Computed values

When Ca on the C site in 4H-SiC (4H, Ca substituting for C(h) in an off-center geometry, charge +3, 1 unpaired electron, [Ca_C] = 1e20 cm⁻³, free-carrier scattering not included) is calculated with r²SCAN + T-matrix and Boltzmann transport (remark: this method missed its lab check on dopants that give free carriers; the defect's scattering is probably a little low; leaves out scattering by the defect's spin or reorientation; rough, as its electronic state depends on the k-points), the ⟨τph-def⁻¹⟩ at 2 THz is 1.8 ns⁻¹, the ⟨τph-def⁻¹⟩ at 3 THz is 170 ns⁻¹, the ⟨τph-def⁻¹⟩ at 4 THz is 94 ns⁻¹, the ⟨τph-def⁻¹⟩ at 6 THz is 170 ns⁻¹, the ⟨τph-def⁻¹⟩ at 8 THz is 200 ns⁻¹ and the ⟨τph-def⁻¹⟩ at 12 THz is 190 ns⁻¹. We ran PBEsol (partly with r²SCAN force constants) + T-matrix and Boltzmann transport on S on the O site in ZnInGaO4 in R3m, No. 160 (ordered structure, O site coordinated by 1 Ga and 3 Zn, neutral charge state, defect concentration 1×10²⁰ cm⁻³) (remark: the same calculation in r2SCAN missed its lab check; the real, disordered material conducts heat much less well) and found that its ⟨τph-def⁻¹⟩ at 0.5 THz is 0.0047 ns⁻¹. We ran HSE06 (partly with r²SCAN force constants) + T-matrix and Boltzmann transport on N on the O site in wurtzite ZnO (defect charge +1, spin moment 2 μB, concentration 1·10²⁰ cm⁻³, neglecting scattering by free electrons and holes) (remark: the same calculation in r2SCAN missed its lab check on dopants that give free carriers; the defect's scattering is probably a little low; leaves out scattering by the defect's spin or reorientation; from a small supercell, whose images affect the defect strongly; the longest shear waves are probably too slow) and found that its ⟨τph-def⁻¹⟩ at 0.5 THz is 0.64 ns⁻¹ and its ⟨τph-def⁻¹⟩ at 1 THz is 12 ns⁻¹. We ran PBEsol (partly with r²SCAN force constants) + T-matrix and Boltzmann transport on Sb on the Se site in sphalerite ZnSe (defect charge -1, concentration 1e20 cm⁻³, carrier-phonon scattering not included) (remark: the same calculation in r2SCAN missed its lab check on dopants that give free carriers; the defect's scattering is probably a little low; the change in the bonds probably reaches beyond the atoms calculated) and found that its ⟨τph-def⁻¹⟩ at 0.5 THz is 0.026 ns⁻¹, its ⟨τph-def⁻¹⟩ at 1 THz is 0.77 ns⁻¹, its ⟨τph-def⁻¹⟩ at 1.5 THz is 21 ns⁻¹, its ⟨τph-def⁻¹⟩ at 2 THz is 47 ns⁻¹ and its ⟨τph-def⁻¹⟩ at 3 THz is 18 ns⁻¹.